formula & space group & system & method & remark & result \\
\hline
zirconium germanate & Cmmm & -2.25% uniaxial strain along [100] & r2SCAN & - & ΔE vs. the undeformed cell 6.730 meV atom⁻¹; uniaxial stress σ (positive in tension) -8.245 GPa \\
SnZnSSe & P2/m & - & r2SCAN & - & mean Zn–neighbor distance (6 nearest neighbors) 2.660 Å \\
IrLaSr & P3m1 & - & HSE06 & doubtful & average band velocity magnitude at E$_F$ 4.016 10⁵ m/s \\
Ba3In2As4 & C2/c & - & MACE-MPA-0+D3(BJ) (machine-learned potential) & - & mean atomic volume 32 Å³/atom \\
Sb2S2Se & R-3m & - & vdW-DF-cx & without LO-TO splitting & top zone-centre optical mode 277 cm-1 \\
Mg$_2$Cd$_2$SeTe$_3$ & P3m1 & +3% shear strain between [1-100] and [11-20] & HISS+SOC & - & calculated VBM–CBM gap 2.0 eV \\
GaIn$_4$AsSb$_4$ & Imm2 & -2.4% biaxial strain in the (001) plane & PET-OMat-S (machine-learned potential) & without LO-TO splitting & top zone-centre optical mode 205 cm-1 \\
Cd$_2$MgSe$_3$ & P6$_3$mc & - & r2SCAN & without LO-TO splitting & top zone-centre optical mode 311 cm-1 \\